formula; space group; system; functional; remark; result
single V adatom at a close-packed step on V(110); -; -; r2SCAN+rVV10; "this method missed its lab check on barriers; the program warned about an electronic state; functionals disagree on its spin"; activation energy for adatom hopping along the foot of the step 0.205 eV
reaction Ru(C2H5)Cp(CO)2* → RuCp(CO)2* + C2H5* on Ru(0001) precovered with 5.0 C2H5 per nm²; -; slab area 1.59 × 10⁻¹⁴ cm² per cell; harmonic transition-state theory on r2SCAN+rVV10//rev-vdW-DF2; "the same calculation in rev-vdW-DF2 missed its lab check on clean surfaces' barriers; the layer rearranges into a higher form than its reference, and a lower one may exist; the search may have missed a lower arrangement of the layer; any barrier to entering the layer is left out; may be too fast, as any rise to the separated fragments isn't counted"; decadic logarithm of the reactive sticking coefficient at 300 °C in the absence of blocking by the layer -0.1
hexagonal La₂O₃; -; Co_La center, charge +3, spin 5/2, about Cs symmetry, nucleus: O with 1 Co at 1.83 Å and 3 La at 2.40 to 2.44 Å, 1.83 Å from the atom with the most spin; HSE06; a lower, rearranged state exists; Np↑ − Np↓ in the atom's PAW sphere 0.295 electrons
interstitial-type Cu defect near the boundary of non-crystalline HfO₂ on non-crystalline InGaZn₄O₇; -; in a-InGaZn₄O₇, 1.7 Å from interface 2, nearest neighbours 4 O (q = +3) and 3 O + 2 Zn (q = +1); HISS; "one site in one model; the glass itself may hold the carrier; includes a wider rearrangement of the stack; the defect moves or rebonds away from this site; its depth differs with its charge"; +2/+1 trap level above the valence band edge of amorphous InGaZn₄O₇ 2.97 eV
the reaction SiH2I2* → SiH2I* + I* on Si-terminated C54-TiSi2(111) precovered with 8.8 Si per nm²; -; 1.36 nm² cell; harmonic transition-state theory on rev-vdW-DF2; this method missed its lab check on clean surfaces' barriers; "decadic logarithm of the forward rate coefficient in s⁻¹ at 200 °C 8.2; decadic logarithm of the forward rate coefficient in s⁻¹ at 300 °C 8.9; decadic logarithm of the forward rate coefficient in s⁻¹ at 400 °C 9.4; log10 kb (s⁻¹ per site, unit coverages) at 300 °C 3.1; reactive sticking coefficient at 300 °C (log10) -3.5"
W vacancy near the amorphous HfO₂/monolayer WSe₂ interface; -; 3.2 Å into the monolayer WSe2 from interface 1, at a site bonded to 6 Se, Fermi level at the VBM of monolayer WSe2, against bcc W; HSE06+D3(BJ); "one site in one model; the carrier is trapped on other atoms nearby; the defect moves or rebonds away from this site; a hybrid's energy for a metal is a doubtful reference; not checked against measurements"; "formation energy of the defect with charge q = +1 4.92 eV; formation energy of the defect with charge q = 0 5.68 eV"
CH₂CHCH* → CHCHCH* + H*, Al/Cu-terminated θ-CuAl₂(101); -; -; RPBE//rev-vdW-DF2; "not checked against measurements; the surface itself rearranges"; ΔE_rxn (species adsorbed separately) 0.29 eV
oxygen vacancy in amorphous indium–tin–zinc oxide (In:Sn:Zn atomic ratio 1:1:1); -; mean across sites; r2SCAN; "a learned potential made the glass; not checked against measurements; the RPA puts such levels lower in energy; leaves out sites that trap nothing, so probably too deep for the whole film; some of its traps are shallow in r2SCAN, and may ionise in a larger cell"; "charge-state transition level (+2/0) under the CBM -0.57 eV; energy separation EC − ET for the +2/0 transition, each charge state having made any downhill hop -0.70 eV; EC − ε(+2/0), both charge states at one site -0.27 eV"
GaInO₄Zn; R3m; B_In center, charge state +3, 1 unpaired e⁻, B relaxed off-site, ordered model, free-carrier scattering excluded, Nd = 1×10²⁰ cm⁻³, averaged over directions; HSE06 (partly with r2SCAN force constants) + T-matrix and Boltzmann transport; "the same calculation in r2SCAN missed its lab check on dopants that give free carriers; the defect's scattering is probably a little low; leaves out scattering by the defect's spin or reorientation; the real, disordered material conducts heat much less well; probably a little high, from the phonon mesh"; "suppression of the phonon thermal conductivity at 300 K 36 %; added lattice thermal resistivity Δ(1/κL) at 300 K 23 m K/kW"
CN₄Si₂; Aea2; Mo_Si center; r2SCAN; -; "dNN(Mo–N) at q = +2 1.83 angstrom; off-center distance of the Mo dopant, charge state +2 0.06 angstrom; dNN(Mo–N) at q = +1 1.88 angstrom; off-center distance of the Mo dopant, charge state +1 0.16 angstrom; dNN(Mo–N) at q = 0 1.92 angstrom; off-center distance of the Mo dopant, charge state 0 0.28 angstrom"
Mo(110) surface with a 1/2 ML (2×1) oxygen overlayer in threefold sites; -; "C atom (in C4H10N; bonded to 3 H and C; C-C 1.52 Å) of reacted Hf(NEt2)4 (split into C12H30HfN3 (on O) and C4H10N (on Mo)), θ = 0.55 nm⁻²"; r2SCAN ΔSCF on r2SCAN+rVV10 geometries; "not checked against measurements; other products may be lower"; "core-level C 1s binding-energy shift (relative to C bonded to 3 H and C in gaseous Hf(NEt2)4, after adding the adsorbate-free surface's work function) -0.31 eV; initial-state part of the C 1s shift (relative to C bonded to 3 H and C in gaseous Hf(NEt2)4, after adding the adsorbate-free surface's work function) 1.25 eV; final-state (screening) part of the C 1s shift (relative to C bonded to 3 H and C in gaseous Hf(NEt2)4, after adding the adsorbate-free surface's work function) -1.56 eV"
NiSi₂; Fm3̄m; CaF2-type, under pure shear stress on (001) along [110]; r2SCAN; "not checked against measurements; in r2SCAN an instability sets in before the peak; the crystal gives way abruptly"; γ_eng at τ_peak 39.4 %
amorphous Ga-Zn-O with Ga:Zn = 5:1; -; "O atom (bonded to 2 Ga and 1 Zn; 3.70 Å from the defect) at interstitial H (charge +1; as a hydroxyl; nearest metals Ga at 2.4 Å, Ga at 2.4 Å, Ga at 2.6 Å, Zn at 2.7 Å and Zn at 3.1 Å)"; HSE06 on r2SCAN geometries; "such values missed their lab check; a learned potential made the glass"; ¹⁷O QCC (C_Q) 3.85 MHz
amorphous In-Ga-Zn oxide (In:Ga:Zn = 5:1:6); -; "O atom (neighbours Zn at 1.85 Å (which has 3 O), Ga at 1.85 Å (4 O), Zn at 2.00 Å (4 O), Zn at 2.40 Å (4 O); 3.93 Å from the defect) at an O vacancy (charge +2; the missing O was bonded to 1 In and 3 Zn; nearest metals Zn at 2.2 Å, In at 2.3 Å, Zn at 2.3 Å, Zn at 2.9 Å and Zn at 3.7 Å)"; r2SCAN with a full core hole; "such values missed their lab check; a learned potential made the glass; includes a lasting rearrangement of the glass"; "O K-edge onset energy relative to that of the same atom in the defect-free cell 0.19 eV; O K-edge NEXAFS centroid shift referenced to the same atom without the defect -0.20 eV"
N_O with added H near the a-HfO₂/a-In₂O₃ interface; -; within non-crystalline In₂O₃, 2.3 Å from interface no. 1; HSE06; "one site in one model; the glass itself may hold the carrier; the passivant doesn't stay bonded at the defect; includes a wider rearrangement of the stack; its depth differs with its charge; this method missed its lab check"; +6/0 trap level above the valence band edge of amorphous In₂O₃ 1.85 eV
an extra Ru atom in amorphous WO3; -; Fermi level at mid-gap; r2SCAN+rVV10 on r2SCAN geometries; "not checked against measurements; a learned potential made the glass"; q of the most stable charge state 3 e
amorphous InGaZnO_x (In/Ga/Zn molar ratio 2/3/1); -; "O atom (of a hydroxyl; neighbours In at 2.20 Å (which has 6 O), In at 2.24 Å (5 O), In at 2.26 Å (5 O); H at 0.980 Å; 0.98 Å from the defect) at interstitial H (charge +1; as a hydroxyl; nearest metals Zn at 2.5 Å, Ga at 2.6 Å, In at 2.6 Å, In at 2.7 Å and In at 2.7 Å), 1 eV broadening, energies calibrated against the measured ZnO peak"; LAK with a full core hole on r2SCAN geometries; "such values missed their lab check; a learned potential made the glass"; "O K-edge absorption onset at a cross section of 0.25 Mb 533.63 eV; absorption-weighted mean photon energy ⟨E⟩ at the O K edge from 528 to 548 eV 539.27 eV; photon energy of the 1st of 2 absorption maxima at the oxygen K edge 535.4 eV; position of the 2nd of 2 oxygen K-edge absorption peaks 539.1 eV"
rhombohedral AlLaO₃; -; Zn_Al center, ground-state structure at each charge state q; HSEsol; "rough, as the host's stress is far from linear; not checked against measurements"; "lowest of the three principal elastic dipole components, charge -1, Fermi level pinned to the VBM (positive = lattice dilation) 10.5 eV; middle of the three eigenvalues of the elastic dipole P, charge state q = -1, Fermi level pinned at the VBM, P > 0 for expansion 12.3 eV; P1 in the -1 charge state for EF = Ev (elastic dipole principal values ordered P1 ≥ P2 ≥ P3, positive for dilatation of the crystal) 12.3 eV"
glassy phosphosilicate network of composition Si₃₂P₄O₇₄ with 0.125 P atoms per Si; -; reaction P-O + HBr → P-Br + H-O of one molecule with one P-O bond, one representative bond, r = 1.55 Å, attacked atom P (neighbors O ×4), leaving atom O (neighbors P ×1, Si ×1, bond angle 152°); r2SCAN+rVV10; "the glass is a bond-switching model; rough, as the saddle's unstable mode wasn't resolved"; zero-point energy correction to the transition-state energy relative to the free gas and the empty glass 0.11 eV
α-cristobalite SiO₂(101) at a hydroxyl coverage of 4.9 nm⁻² (one OH per silanol Si); -; "reaction O-In(acac)2* + H2O → O-In(OH)(acac)* + Hacac (co-reactant's ligand exchange; following O-H* + In(acac)3 → O-In(acac)2* + Hacac; the grafted In is bonded to one O and one OH of the surface), simulation box cross-sectional area: 1.63 nm2"; RPBE//r2SCAN+rVV10; not checked against measurements; "reactant Ead (negative for exothermic adsorption) -0.31 eV; ΔE_rxn (separated reactants → separated products) 0.31 eV; reaction energy ΔE at the best site sampled, with reactants and products at infinite separation 0.04 eV; reaction energy ΔEr before product desorption, referenced to the separated reactants 0.24 eV; energy of desorption of the volatile reaction product 0.07 eV"
glassy MgSiO₃; -; reaction Mg-O + H2 → Mg-H + H-O of one molecule with one Mg-O bond, one representative 2.03 Å bond, the attacked magnesium having 5 O neighbours and the leaving O having 1 Si and 2 Mg neighbours at 121° and 124° from the bond, pre-reaction complex; r2SCAN+rVV10; a learned potential made the glass; "Bader charge on the attacked Mg atom 1.70 e; Bader charge on the leaving O atom -1.64 e; QTAIM charge of the molecule's attacking H atom -0.01 e; QTAIM charge of the transferred H atom -0.02 e"
reaction CH3OH* → CH3* + OH* on Rh(111) precovered with 1.3 hfac per nm²; -; 1.57 nm² cell, hfac: hexafluoroacetylacetonate; harmonic transition-state theory on r2SCAN+rVV10//rev-vdW-DF2; "the same calculation in rev-vdW-DF2 missed its lab check on clean surfaces' barriers; the barrier may be too high, as the path starts above the reactants' lowest state; the slab's lower magnetic state isn't used"; "decadic logarithm of the forward rate coefficient in s⁻¹ at 200 °C -9.6; decadic logarithm of the forward rate coefficient in s⁻¹ at 300 °C -5.5; decadic logarithm of the forward rate coefficient in s⁻¹ at 400 °C -2.6; log10 kb (s⁻¹ per site, unit coverages) at 300 °C -7.9; decadic logarithm of the reactive sticking coefficient at 300 °C in the absence of blocking by the layer -11.3"
gaseous Si(allyl)Me3; -; name: (allyl)trimethylsilane; binary-encounter-Bethe (BEB) theory on G0W0 levels//ωB97X-D3(BJ); not checked against measurements; "electron-impact ionization rate constant (Maxwellian EEDF, Te = 2 eV) 5e-16 m³/s; electron-impact ionization rate constant (Maxwellian EEDF, Te = 3 eV) 4.2e-15 m³/s; electron-impact ionization rate constant (Maxwellian EEDF, Te = 5 eV) 2.9e-14 m³/s; electron-impact ionization rate constant (Maxwellian EEDF, Te = 10 eV) 1.5e-13 m³/s"
AlInP2; No. 115; substitutional bismuth on the aluminum site; r2SCAN with HSE06 band edges; spin-orbit coupling matters here, and is left out; "charge-state transition level (+2/+1) referenced to the VBM 0.32 eV; charge-state transition level (+2/+1) under the CBM 1.95 eV; charge-state transition level (+1/0) referenced to the VBM 0.91 eV; charge-state transition level (+1/0) under the CBM 1.36 eV"
[ScF₂(H₂O)₄]⁺(aq) = [ScF₂(OH)(H₂O)₃](aq) + H⁺(aq); -; -; ωB97M-V/SMD//B3LYP-D4 with 12 explicit outer waters plus a DLPNO-CCSD(T) correction found without them; "the same calculation in ωB97M-V/SMD missed its lab check; the method's mean absolute error on like measurements is 1.9 log units"; −log₁₀ Ka (T = 25 °C) 11.7
N on O's site in amorphous In-Zn oxide (In:Zn = 1:2); -; charge 0, with N bonded to Zn at 1.95 Å, In at 2.19 Å, In at 2.21 Å, Zn at 2.41 Å; r2SCAN; a learned potential made the glass; QTAIM charge of that N atom -1.15 e
Ge(100)-(2×1) with one OH and one H on each dimer (OH all on the same side of the row) and adsorbed Mo(CO)₆; -; coverage 0.78 × 10¹⁴ cm⁻², molecular state; rev-vdW-DF2//r2SCAN+rVV10; not checked against measurements; adsorbate binding energy Eb (more negative = stronger binding) -0.49 eV
amorphous In-Ga-O with In:Ga = 1:5; -; "O atom (neighbours Ga at 1.87 Å (which has 4 O), Ga at 1.93 Å (4 O), Ga at 1.95 Å (5 O); 2.26 Å from the defect) at an O vacancy (charge 0; the missing O was bonded to 1 In and 2 Ga; nearest metals Ga at 1.6 Å, Ga at 2.1 Å, In at 2.2 Å, Ga at 3.0 Å and Ga at 3.3 Å), 1 eV broadening, energies calibrated against the measured ZnO peak"; r2SCAN with a full core hole; "such values missed their lab check; a learned potential made the glass"; "O K-edge absorption onset at a cross section of 0.25 Mb 532.48 eV; absorption-weighted mean photon energy ⟨E⟩ at the O K edge from 528 to 548 eV 538.97 eV; photon energy of the 1st of 2 absorption maxima at the oxygen K edge 534.6 eV; position of the 2nd of 2 oxygen K-edge absorption peaks 540.2 eV"
gas-phase dissociation Ti(MeCp)H3⁻ → Ti(MeCp)H2⁻ + H; -; -; ωB97M-V//ωB97X-D3(BJ); "not checked against measurements; unsure, as CCSD(T) disagrees"; E_diss at 0 K 2.56 eV
HfO2; Pca21; Al on Hf's site next to Ti on Hf's site, in its lowest form at each charge; HSE06; "the pair may not be bound; the supercell may bias an open shell's anisotropy; not checked against measurements"; "lowest of the three principal elastic dipole components, charge -2, Fermi level pinned to the VBM (positive = lattice dilation) -7.1 eV; middle of the three eigenvalues of the elastic dipole P, charge state q = -2, Fermi level pinned at the VBM, P > 0 for expansion -0.7 eV; P1 in the -2 charge state for EF = Ev (elastic dipole principal values ordered P1 ≥ P2 ≥ P3, positive for dilatation of the crystal) 7.0 eV"
C; Fd-3m; Co on C's site, charge -1, spin 1, about C3v symmetry, nucleus: C with 4 C at 1.54 to 1.56 Å, 2.94 Å from the atom with the most spin, mean of 3 alike; r2SCAN on HSE06 geometries; in a test radical the isotropic part was over 25% off the all-electron value; "isotropic ¹³C hyperfine coupling constant 6.09 MHz; dipolar ¹³C hyperfine coupling constant T (A∥ = a_iso + 2T) 0.44 MHz"
reaction Ir(hfac)(CO)2* → Ir(hfac)(CO)* + CO* on Ir(211) precovered with 7.7 NH per nm²; -; 1.82 nm² cell, hfac: hexafluoroacetylacetonate; harmonic transition-state theory on RPBE//rev-vdW-DF2; "an adsorbed state may be short-lived; it may split as it lands; may be too fast, as any rise to the separated fragments isn't counted; the reactant is unbound in this method, so this means little"; "decadic logarithm of the forward rate coefficient in s⁻¹ at 200 °C 13.0; decadic logarithm of the forward rate coefficient in s⁻¹ at 300 °C 13.1; decadic logarithm of the forward rate coefficient in s⁻¹ at 400 °C 13.1"